Simulation summary

At the r²SCAN level, AlCuTe₂(112̄0) [#166] (5.9 Å thick film) shows a vacuum work function of 4.54 eV.

At the PBEsol level, a thin (110)-oriented layer of Al₂NiCo (≈8-Å-thick layer) shows a vacuum work function of 4.89 eV.

At the r²SCAN level, BiPb(110) [#123] (7.5 Å thick film) shows a vacuum work function of 3.97 eV.

At the MS2 level, TiSi2-type TiGe₂(100) (3.7 Å thick film) shows a vacuum work function of 4.04 eV.

At the PBE level, a thin (001)-oriented layer of TaC (t ≈ 13 Å, outermost Ta atoms replaced with Zr) shows a vacuum work function of 3.18 eV.

According to r²SCAN, MoAs₂(100) [#12] (11.8 Å thick film) has a vacuum work function of 4.61 eV.

At the PBEsol level, CaF2-type Al₂Pt(111) (3.4 Å thick film) shows a vacuum work function of 4.38 eV.

According to PBEsol, WTaN₂(112̄0) [#156] (4.6 Å thick film) has a vacuum work function of 3.42 eV.

At the PBE+D3(BJ) level, Sn₂HgAu₉(100) [#5] (4.4 Å thick film) shows a vacuum work function of 4.75 eV.

According to r²SCAN, a thin (101̄0)-oriented layer of Pd (≈14-Å-thick layer) has a vacuum work function of 5.19 eV.

According to r²SCAN, NiCoFe₂(001) [#63] (4.0 Å thick film) has a vacuum work function of 4.83 eV.

According to vdW-DF2, TaHfN₂(112̄0) [#187] (4.6 Å thick film) has a vacuum work function of 3.74 eV.

According to LDA, Al₄Li₉(100) [#2] (4.3 Å thick film) has a vacuum work function of 2.55 eV.

According to PBEsol, Al₃Cu(010) [#12] (9.8 Å thick film) has a vacuum work function of 4.17 eV.

At the r²SCAN level, MoW₂Si₆(100) [#69] (4.6 Å thick film) shows a vacuum work function of 4.57 eV.

According to r²SCAN, a thin (110)-oriented layer of CdHf (t_film ≈ 9 Å, surface ∥ parent {100}_cubic, outermost Cd → Ga) has a vacuum work function of 3.86 eV.